Computed values

Task: estimate the r2SCAN on r2SCAN+rVV10 geometries result for a substrate-free HfO2 film 6 cation layers thick, cut parallel to the (-111) plane of the monoclinic P21/c crystal (2 H2O adsorbed per face, 2 Al for Hf and 1 O vacancy per 44 Å² cell, dopants in the second cation layer) (remark: not checked against measurements; sensitive to the arrangement of H).
Answer: E_vac offset change vs. undoped film (dopant-side face − far face) -0.39 eV